compound	space group	functional	mean bond length between the Hf site and its 6 nearest neighbours [Å]
Hf2S3Se	Pm	r²SCAN+rVV10	2.574
HfPtS2Se2	Cm, #8	rev-vdW-DF2	2.611